compound  case  method  remark  result
glassy InGaZnO4  O atom (bonded to 1 Ga and 2 Zn; 3.71 Å from the defect) at interstitial H (charge -1; as a hydroxyl; nearest metals Zn at 2.4 Å, Zn at 2.4 Å, Zn at 2.5 Å, In at 2.7 Å and Ga at 2.8 Å)  DFT (r2SCAN)  not checked against measurements; a learned potential made the glass; metals trap two of the electrons, and in HSE06 such forms are almost never as stable as charge +1; includes a lasting rearrangement of the glass; without the cell's charged background, about 0.2 eV higher per unit of positive charge; with the core hole its sign may differ  O 1s BE shift (initial state only) vs. mean O BE of the defect-free film -0.41 eV; initial-state oxygen 1s core-electron binding energy minus that of the same atom without the defect -0.07 eV
amorphous SiO2 with 4.1 OH per 100 Å² of surface  tetraisopropoxohafnium adsorbed on a full inhibitor layer of acetic acid (bound by AcOH + OH* → C2H3O2* + H2O; 3.4 per nm²), 1.45 nm² cell  transition-state theory on optB88-vdW//r2SCAN+rVV10  not checked against measurements; one patch of a glass that a learned potential made; the slab has a lower form; with estimated vibrations  Arrhenius parameter E_a of molecular desorption at 250 °C 1.86 eV; log10[k_des,mol (s⁻¹)] at 150 °C 0.9; log10[k_des,mol (s⁻¹)] at 250 °C 5.2; log10[k_des,mol (s⁻¹)] at 350 °C 8.0